compound  symmetry  system  theory  remark  result
Al7BN8  Cm, #8  O_i, atomically ordered alloy  DFT (r2SCAN)  the spin is unsure; a lower state may be missing; the guest may have taken a host atom's site  number of singly occupied orbitals in the +1 charge state 1; number of singly occupied orbitals in the 0 charge state 0.0; O site-projected magnetic moment inside the PAW augmentation sphere, defect charge +1 0.01 Bohr magnetons
α-calcium fluoride  -  La_Ca  DFT (r2SCAN)  the spin is unsure  number of singly occupied orbitals in the +1 charge state 0.0; number of singly occupied orbitals in the 0 charge state 1
indium nitride (InN)  -  Cu_In  DFT (r2SCAN)  the spin is unsure  number of singly occupied orbitals in the +2 charge state 0.0; number of singly occupied orbitals in the +1 charge state 3; number of singly occupied orbitals in the 0 charge state 2; Cu site-projected magnetic moment inside the PAW augmentation sphere, defect charge +1 0.80 Bohr magnetons; Cu site-projected magnetic moment inside the PAW augmentation sphere, defect charge 0 0.73 Bohr magnetons
Al7ScN8  Cm, #8  Sb_Sc, atomically ordered alloy  DFT (r2SCAN)  the spin is unsure  number of singly occupied orbitals in the +2 charge state 0.0; number of singly occupied orbitals in the +1 charge state 1; number of singly occupied orbitals in the 0 charge state 0.0; number of singly occupied orbitals in the -1 charge state 1; Sb site-projected magnetic moment inside the PAW augmentation sphere, defect charge +1 0.15 Bohr magnetons; Sb site-projected magnetic moment inside the PAW augmentation sphere, defect charge -1 0.16 Bohr magnetons
beta-silicon nitride  -  Sc_Si  DFT (r2SCAN)  -  number of singly occupied orbitals in the 0 charge state 1; number of singly occupied orbitals in the -1 charge state 0.0; number of singly occupied orbitals in the -2 charge state 1; Sc site-projected magnetic moment inside the PAW augmentation sphere, defect charge -2 0.31 Bohr magnetons
cubic BAs  F-43m  Ta on B's site  DFT (r2SCAN)  the spin is unsure  number of singly occupied orbitals in the +2 charge state 0.0; number of singly occupied orbitals in the +1 charge state 1; number of singly occupied orbitals in the 0 charge state 0.0; number of singly occupied orbitals in the -1 charge state 1; number of singly occupied orbitals in the -2 charge state 0.0; Ta site-projected magnetic moment inside the PAW augmentation sphere, defect charge +1 0.29 Bohr magnetons
wurtzite beryllium oxide  P63mc, #186  Cu_Be  DFT (r2SCAN)  the spin is unsure  number of singly occupied orbitals in the +1 charge state 2; number of singly occupied orbitals in the 0 charge state 1; number of singly occupied orbitals in the -1 charge state 0.0; number of singly occupied orbitals in the -3 charge state 0.0; Cu site-projected magnetic moment inside the PAW augmentation sphere, defect charge +1 0.95 Bohr magnetons; Cu site-projected magnetic moment inside the PAW augmentation sphere, defect charge 0 0.70 Bohr magnetons
polar orthorhombic zirconia  -  Mn_i  DFT (r2SCAN)  a lower state may be missing  number of singly occupied orbitals in the +4 charge state 3; number of singly occupied orbitals in the +1 charge state 2; number of singly occupied orbitals in the -1 charge state 0.0; number of singly occupied orbitals in the -2 charge state 1; number of singly occupied orbitals in the -3 charge state 0.0; Mn site-projected magnetic moment inside the PAW augmentation sphere, defect charge +4 2.68 Bohr magnetons